{"formula": "tetragonal ordered GaP0.5As0.25Sb0.25", "sg": "I-42m", "xc": "r2SCAN meta-GGA", "hole mass (harmonic mean over directions) [m_e]": 0.156}
{"formula": "trigonal Mg2PbSrO2S2", "sg": "P3m1", "xc": "mBEEF", "remark": "doubtful", "hole mass (harmonic mean over directions) [m_e]": 4.441}
{"formula": "monoclinic Zn3AsBr3", "sg": "Pm", "xc": "WC", "hole mass (harmonic mean over directions) [m_e]": 0.270}
{"formula": "monoclinic ordered Ba1.5Sr0.5GeTe4", "sg": "Pm", "xc": "DFT (PBEsol)", "remark": "doubtful: the gap is so narrow that the bands may be inverted", "hole mass (harmonic mean over directions) [m_e]": 0.234}
{"formula": "trigonal RhNaS2", "sg": "P-3m1", "xc": "DFT (PBEsol)", "hole mass (harmonic mean over directions) [m_e]": 1.288, "shear modulus (Hill average) [GPa]": 37.21, "Young's modulus (Hill average) [GPa]": 95.54, "elastic constant C11 [GPa]": 153.6, "elastic constant C12 [GPa]": 57.23}
{"formula": "trigonal TiZr2Zn3N6", "sg": "P31m", "xc": "r2SCAN meta-GGA", "hole mass (harmonic mean over directions) [m_e]": 0.498, "highest zone-centre vibration of the computed cell [cm⁻¹]": 692.9, "energy of mixing from ZnZrN2 and ZnTiN2 in the P3m1 structure [meV/atom]": 8.888}
{"formula": "monoclinic NaC2O2", "sg": "C2/m", "xc": "DFT-LDA", "hole mass (harmonic mean over directions) [m_e]": 2.678}
{"formula": "CsAlH4", "sg": "F-43m", "xc": "DFT (PBEsol)", "remark": "doubtful", "hole mass (harmonic mean over directions) [m_e]": 1.370}
{"formula": "monoclinic CaTeO4", "sg": "P2/c", "xc": "GAM", "hole mass (harmonic mean over directions) [m_e]": 3.182}
{"formula": "rhombohedral ordered In0.2Al0.8P0.8As0.2", "sg": "R3m", "xc": "r2SCAN meta-GGA", "hole mass (harmonic mean over directions) [m_e]": 0.367}
{"formula": "monoclinic YLaRb2Te4", "sg": "P2/m", "xc": "DFT-LDA", "hole mass (harmonic mean over directions) [m_e]": 0.379}
{"formula": "triclinic HgPb2SeTe2", "sg": "P1", "xc": "r²SCAN+rVV10", "hole mass (harmonic mean over directions) [m_e]": 0.357}